DFT results

Compound	System	Method	Remark	Shortest distance from the molecule's Mo to an inhibitor's O [Å]	Height of the precursor's Mo above the undisturbed layer's top heavy atom [Å]	Net Bader charge of the adsorbed molecule [e]
methyl-terminated amorphous SiO2 with residual OH (2.8 Si-CH3 and 1.4 OH per nm²), a model of SiOCH	MoO2Cl2 adsorbed on a full inhibitor layer of trimethoxy(propyl)silane (bound by Si(nPr)(OMe)3 + H* → SiC5H13O2* + CH4O; 0.7 per nm²), 1.45 nm² supercell	r²SCAN+rVV10	one patch of a glass that a learned potential made; the slab may have a lower form	2.33	1.6	-0.09